Calculated properties

DFT-r2SCAN run on Cs2Li2TiO4 [P-1] finished: min. directional CLTE (r2SCAN, 300 K) = -10.5 10⁻⁶/K, maximum directional CTE α_max (r2SCAN, 300 K) = 56.5 10⁻⁶/K
DFT-r2SCAN run on triclinic ordered TiGe0.125Si0.875 [P-1, no. 2] finished: min. directional CLTE (r2SCAN, 300 K) = 7.0 10⁻⁶/K, maximum directional CTE α_max (r2SCAN, 300 K) = 9.4 10⁻⁶/K